KRbTlI3 (C2/c, monoclinic) by optB86b-vdW (remark: doubtful: it includes the strain energy of another functional's geometry) -> enthalpy of formation -1.49 eV/atom
ZrSnO4 (I-4m2, tetragonal) by HSE -> calculated direct gap E_g,dir 5.258 eV
lead diselenide (PbSe2) (I4/mcm, tetragonal), under an applied pressure of 1 GPa by MACE-MPA-0 (machine-learned potential) -> lowest Γ-point phonon frequency excluding acoustic modes (imaginary reported as negative) -33.24 1/cm
CdHg4Se5 (Imm2) by Stillinger-Weber (force field) -> incompressibility 52 GPa
Mg3AgZn2 (P4/mmm, tetragonal) by PET-MAD-S 1.6 (machine-learned potential) -> elastic stiffness constant C44 56.32 GPa, Poisson's ratio (Hill) 0.287
RbCO3 (R-3c, rhombohedral), -1.2% (11-20) biaxial strain by r²SCAN (remark: doubtful: the result may have an error that comes from the set-up or the analysis; without LO-TO splitting) -> highest phonon wavenumber at q = 0 (without LO–TO splitting) 1443 1/cm
ReB2-type ruthenium diboride by r²SCAN-L -> DOS within ~0.2 eV of E_F 0.390 states/eV per atom
InGaAl2N4 (R-3m) by RS-DDH -> calculated direct gap E_g,dir 3.893 eV
Al5BN6 (P31m), +3% uniaxial strain along [0001] by GGA-PBEsol (remark: without LO-TO splitting) -> highest phonon wavenumber at q = 0 (without LO–TO splitting) 785 1/cm
Hg2Cu3S3Te2 (R3m) by GGA-PBEsol -> cell volume per atom 22.3 A^3/atom
Tl2CaF4 (I4/mmm, tetragonal) by LDA -> cell volume per atom 18.2 A^3/atom
magnesium sulphide (MgS) (I-4m2, tetragonal), using the MnS cell parameters by PBEsol+SOC -> calculated E_g 3.37 eV